Simulation summary

formula & symmetry & system & method & result \\
\hline
(010) MgHg4SeTe4 surface & Imm2 & 4.6 Å film & DFT-r2SCAN & calculated smallest valence-to-conduction band gap at the same k-point 1.307 eV \\
Sr2IrAuIn4 & Amm2 & neutral Ir vacancy, 32-atom cell & vdW-DF3-opt2 & density of states within about 0.4 eV of the Fermi energy 0.481 states/eV per atom \\
(001) Cu2InSn surface & Pmmn & 7.1 Å film & DFT-PBEsol & work function φ 3.94 eV \\
(11-20) Ru3Ir2Ni surface & P3m1 & 4.0 Å film & DFT-PBEsol & γ_surf 3.38 J m-2 \\